Calculated properties

## Nb1 O6 Sb5 (I4/mmm)
MACE-MPA-0 (machine-learned potential) results
remark: doubtful: the cell and its end members may not have kept one structure
enthalpy of mixing ΔH_mix from the Pm-3m end members NbO and SbO: 28.6 meV atom⁻¹